Computed values

1. MnAlSi (P4/nmm), (001) surface, 17.1 Å film: HSE06 (remark: doubtful) electron work function 4.51 eV
2. Bi3InSb2Te9, Hf substituting for Sb (site 2 of 2) in a sheet, 1/4 substitution: LDA (remark: doubtful) electron work function 4.56 eV
3. (110) Ti3Se4 surface (C2/m, #12), 6.7 Å slab: r²SCAN electron work function 4.74 eV
4. Pd8Al (I4/mmm), (001) surface, 7.7 Å film: r²SCAN electron work function 4.95 eV
5. PtGe2, (110) film, about 11 Å thick, with Ir for the outermost Pt: PBEsol electron work function 4.74 eV
6. (001) molybdenum disilicide surface (Pnma, #62), 12.5 Å slab: TASK electron work function 3.19 eV [observed: MoSi2 (I4/mmm): work function 4.5 eV]
7. (110) Ag3Cu2 surface (I4/mmm, #139), 5.9 Å slab: LDA electron work function 4.83 eV
8. (100) SrIr2Ge2 surface (I4/mmm, #139), 8.4 Å slab: PBEsol electron work function 4.03 eV
9. (101) La5Zn4Al surface (P4/mmm, #123), 10.9 Å slab: HSE06 electron work function 3.06 eV
10. (10-10) Ti3MoRh2 surface (P-3m1, #164), 3.8 Å slab: r²SCAN electron work function 3.90 eV
11. (001) MoSi2-type OsAl2 surface, 16.6 Å slab: WC electron work function 3.27 eV
12. MgIn8, (001) film, approximately 10 Å thick: GAM electron work function 3.79 eV